Calculated properties

SnPdMgLi (space group F4̄3m, No. 216) by PBEsol → elastic constant C44 69.76 GPa, Poisson's ratio (Hill average) 0.286, longitudinal speed of sound in a polycrystal 4.654 km/s, transverse speed of sound in a polycrystal 2.548 km/s, elastic Debye temperature 331.6 K
ordered Si₀.₁₂₅Ge₀.₈₇₅ (space group P3m1, No. 156) by PBE → elastic constant C44 40.49 GPa
InYN₂ (space group P4/mmm, No. 123), at the lattice parameters of YScN₂ by PET-MAD-S 1.6 (machine-learned potential) → elastic constant C44 109.0 GPa
Ni₂Ir₃Fe (space group P3m1, No. 156) by PET-OMat-S (machine-learned potential) → elastic constant C44 89.54 GPa, Poisson's ratio (Hill average) 0.307, longitudinal speed of sound in a polycrystal 5.161 km/s, transverse speed of sound in a polycrystal 2.725 km/s, elastic Debye temperature 387.1 K
ordered Sc₀.₅Ga₀.₅N (space group R3̄m, No. 166), at the lattice parameters of InGaN₂ by MACE-MPA-0 (machine-learned potential) → elastic constant C44 38.56 GPa, Poisson's ratio (Hill average) 0.346, longitudinal speed of sound in a polycrystal 6.116 km/s, transverse speed of sound in a polycrystal 2.968 km/s, elastic Debye temperature 442.4 K
InBiN₂ (space group P4/mmm, No. 123) by PET-MAD-S 1.6 (machine-learned potential) → elastic constant C44 84.68 GPa, Poisson's ratio (Hill average) 0.266, longitudinal speed of sound in a polycrystal 5.153 km/s, transverse speed of sound in a polycrystal 2.909 km/s, elastic Debye temperature 393.1 K
Ga₃As₂Sb (space group P3m1, No. 156) by r2SCAN → elastic constant C44 36.75 GPa, Poisson's ratio (Hill average) 0.242, Vickers hardness (empirical estimate) 6.094 GPa, longitudinal speed of sound in a polycrystal 4.702 km/s, transverse speed of sound in a polycrystal 2.743 km/s, elastic Debye temperature 310.6 K
Ga₃P₂As (space group I4̄m2, No. 119), at the lattice parameters of In₃P₂As by GFN1-xTB (tight binding) → elastic constant C44 28.29 GPa, Poisson's ratio (Hill average) 0.144, longitudinal speed of sound in a polycrystal 4.207 km/s, transverse speed of sound in a polycrystal 2.714 km/s, elastic Debye temperature 295.4 K
HgZn₅S₆ (space group P3m1, No. 156) by Stillinger-Weber (force field) → elastic constant C44 21.01 GPa
Zr₂PbBaO₆ (space group P4/mmm, No. 123) by MACE-MPA-0 (machine-learned potential) → elastic constant C44 63.99 GPa, Poisson's ratio (Hill average) 0.288, longitudinal speed of sound in a polycrystal 6.159 km/s, transverse speed of sound in a polycrystal 3.358 km/s, elastic Debye temperature 450.5 K
TiO2 (space group P42/mnm), on the lattice of SnO2 by rigid-ion Morse (force field) → elastic constant C44 54.84 GPa, Poisson's ratio (Hill average) 0.246, longitudinal speed of sound in a polycrystal 7.296 km/s, transverse speed of sound in a polycrystal 4.237 km/s, elastic Debye temperature 612.0 K [observed: unstrained TiO2 (phase not stated): Debye temperature 760 K (calorimetric, low-temperature limit); unstrained TiO2 (rutile, P42/mnm): Poisson's ratio 0.277 (single crystal, 298 K, Hill average from single-crystal constants, ultrasonic pulse), longitudinal speed of sound 9.26 km/s (polycrystal, Hill average from single-crystal data), transverse speed of sound 5.4 km/s (single crystal)]
SiC (space group P6̄m2, No. 187) by GFN1-xTB (tight binding) → elastic constant C44 94.65 GPa, Poisson's ratio (Hill average) 0.245, longitudinal speed of sound in a polycrystal 11.22 km/s, transverse speed of sound in a polycrystal 6.523 km/s, elastic Debye temperature 950.2 K [observed: SiC (phase not stated): Poisson's ratio 0.17 (dense ceramic), longitudinal speed of sound 11.82 km/s (ceramic, 293 K, sintered), transverse speed of sound 7.74 km/s (ceramic, SiC-B grade, density 3.23 g/cm3), Debye temperature 1200 K (298 K)]
SnNi₂Sc₂Se (space group R3m, No. 160) by PET-OMat-S (machine-learned potential) → elastic constant C44 46.52 GPa
hexagonal diamond Si (space group P63/mmc) by PET-OMat-S (machine-learned potential) → elastic constant C44 54.64 GPa, Poisson's ratio (Hill average) 0.220, Vickers hardness (empirical estimate) 9.566 GPa, longitudinal speed of sound in a polycrystal 8.788 km/s, transverse speed of sound in a polycrystal 5.267 km/s, elastic Debye temperature 634.7 K [observed: Si (Fd-3m): Poisson's ratio 0.223 (isotropic aggregate from single-crystal elastic data), microindentation hardness 1150 kgf/mm², Debye temperature 640 K (bulk value); Si (cubic, Fd-3m): transverse speed of sound 5.344 km/s (0 K); Si (diamond structure, Fd-3m): longitudinal speed of sound 8433 m/s]
CrReO6 (space group P4mm) by PET-OMat-S (machine-learned potential) (remark: doubtful: it relaxed to a cell whose proportions differ from the given one's by over 8%) → elastic constant C44 11.92 GPa, Poisson's ratio (Hill average) 0.202
TiNbO4 (space group I41md) by PET-OMat-S (machine-learned potential) → elastic constant C44 88.92 GPa, Poisson's ratio (Hill average) 0.321, longitudinal speed of sound in a polycrystal 7.887 km/s, transverse speed of sound in a polycrystal 4.049 km/s, elastic Debye temperature 597.2 K
Ga₇P₆As (space group R3m, No. 160) by PET-MAD-S 1.6 (machine-learned potential) → elastic constant C44 42.15 GPa, Poisson's ratio (Hill average) 0.240, Vickers hardness (empirical estimate) 7.200 GPa, longitudinal speed of sound in a polycrystal 5.679 km/s, transverse speed of sound in a polycrystal 3.323 km/s, elastic Debye temperature 400.4 K
NbZr₄N₅ (space group R3̄m, No. 166) by PET-OMAD-S (machine-learned potential) → elastic constant C44 183.8 GPa, Poisson's ratio (Hill average) 0.275, longitudinal speed of sound in a polycrystal 7.518 km/s, transverse speed of sound in a polycrystal 4.186 km/s, elastic Debye temperature 614.6 K
Hf3NbN4 (space group R-3m) by PET-OMAD-S (machine-learned potential) → elastic constant C44 202.7 GPa, Poisson's ratio (Hill average) 0.246, longitudinal speed of sound in a polycrystal 5.996 km/s, transverse speed of sound in a polycrystal 3.478 km/s, elastic Debye temperature 514.4 K
BiCd₄YO₄ (space group P4/mmm, No. 123) by r2SCAN → elastic constant C44 30.84 GPa, Poisson's ratio (Hill average) 0.346, longitudinal speed of sound in a polycrystal 4.033 km/s, transverse speed of sound in a polycrystal 1.957 km/s, elastic Debye temperature 248.2 K
AlVO₃ (space group R32, No. 155) by MACE-MPA-0 (machine-learned potential) → elastic constant C44 80.38 GPa
ordered InTe₀.₅Se₀.₅ (space group R3m, No. 160) by LDA (remark: doubtful) → elastic constant C44 9.84 GPa, Poisson's ratio (Hill average) 0.281
Ga₂InP₂Sb (space group I4̄m2, No. 119) by PET-OMat-S (machine-learned potential) → elastic constant C44 42.90 GPa, Poisson's ratio (Hill average) 0.253, Vickers hardness (empirical estimate) 5.032 GPa, longitudinal speed of sound in a polycrystal 4.618 km/s, transverse speed of sound in a polycrystal 2.656 km/s, elastic Debye temperature 297.7 K
ordered Hf₀.₂Zr₀.₄Ti₀.₄N (space group R3̄m, No. 166) by SevenNet-l3i5 (machine-learned potential) → elastic constant C44 147.4 GPa
Co₆FeMn (space group P4/mmm, No. 123) by SevenNet-0 (machine-learned potential) → elastic constant C44 94.34 GPa
InGaSeTe (space group P-6m2) by LDA → elastic constant C44 10.99 GPa, Poisson's ratio (Hill average) 0.271
Pb₂RbAsBr₂ (space group P6̄m2, No. 187) by PET-OMat-S (machine-learned potential) → elastic constant C44 12.75 GPa, Poisson's ratio (Hill average) 0.316, longitudinal speed of sound in a polycrystal 2.584 km/s, transverse speed of sound in a polycrystal 1.342 km/s, elastic Debye temperature 136.7 K
h-ScN (space group P63/mmc), started as P63/mmc by PET-OMat-S+D3(BJ) (machine-learned potential) → elastic constant C44 128.6 GPa, Poisson's ratio (Hill average) 0.303, longitudinal speed of sound in a polycrystal 8.472 km/s, transverse speed of sound in a polycrystal 4.506 km/s, elastic Debye temperature 632.9 K [observed: ScN (Fm-3m): Debye temperature 721 K]
Al₄NPAs₂ (space group R3m, No. 160) by PBEsol → elastic constant C44 34.37 GPa, Poisson's ratio (Hill average) 0.342, Vickers hardness (empirical estimate) 4.669 GPa, longitudinal speed of sound in a polycrystal 6.224 km/s, transverse speed of sound in a polycrystal 3.051 km/s, elastic Debye temperature 382.9 K
Pb₃C₂Ge (space group P3m1, No. 156) by PET-MAD-S 1.6 (machine-learned potential) → elastic constant C44 25.26 GPa
La2ScAlO6 (space group R-3) by SevenNet-0 (machine-learned potential) → elastic constant C44 35.75 GPa, Poisson's ratio (Hill average) 0.368, longitudinal speed of sound in a polycrystal 6.041 km/s, transverse speed of sound in a polycrystal 2.762 km/s, elastic Debye temperature 401.3 K
VNb₃C₂N₂ (space group R3m, No. 160) by PET-OMAD-S (machine-learned potential) → elastic constant C44 144.7 GPa, Poisson's ratio (Hill average) 0.307, longitudinal speed of sound in a polycrystal 7.707 km/s, transverse speed of sound in a polycrystal 4.068 km/s, elastic Debye temperature 622.7 K